compound & symmetry & functional & result & expt. \\
\hline
tetragonal Y$_5$Ru$_2$In & #140 & r²SCAN & volume magnetization μ$_{0M}$ 0.022 T; spin polarisation at the Fermi level 2 % & - \\
GaH2(BH4) & C2/c & r2SCAN+rVV10 & E_above_hull 63 meV/atom; cohesive energy of the solid 2.89 eV per atom; theoretical density 1.84 g/cm^3 & - \\
monoclinic NaLiHgTe$_2$ & #12 & r2SCAN with spin–orbit coupling & spin-splitting energy ΔE (VB) 0.00 meV; spin-splitting parameter α of the valence band 0.00 eV Å; conduction band spin-splitting energy 0.00 meV; SOC-induced spin-splitting parameter α (conduction band) 0.00 eV Å & - \\
CoCO3 & Cmcm & r2SCAN+U & formation energy per atom -1.5 eV per atom & CoCO3 (R-3c): formation enthalpy = -713 kJ/mol (298 K) \\
monoclinic HfTiC & #12 & r²SCAN & 400–700 nm absorption cross section per volume of a sphere in water in the small-particle limit 18 μm²/μm³; 700–1350 nm absorption cross section per volume of a sphere in water in the small-particle limit 6.7 μm²/μm³ & - \\
monoclinic Ti$_6$P$_2$O & #12 & r²SCAN & elastic constant C$_{46}$ 6.4 GPa & - \\
monoclinic Yb$_2$Te$_4$O$_{11}$ & #15 & r²SCAN & elastic constant C$_{11}$ 156 GPa; elastic constant C$_{12}$ 33.7 GPa; elastic constant C$_{13}$ 44.3 GPa; elastic constant C$_{22}$ 137 GPa; elastic constant C$_{23}$ 44.5 GPa; elastic constant C$_{33}$ 80.8 GPa & - \\
monoclinic ZrTiBr$_4$ & #8 & r2SCAN+U+rVV10 shifted to the HSE06 gap & calculated onset–gap separation (E$_{onset}$ − E$_{gap}$) 0.02 eV; photon energy at which the direct absorption coefficient reaches 10 μm⁻¹ 1.12 eV; direct absorption coefficient at 589 nm 27 per μm; ideal solar conversion efficiency of a 0.5 micron thick PV cell without phonon-assisted absorption 32.0 % & - \\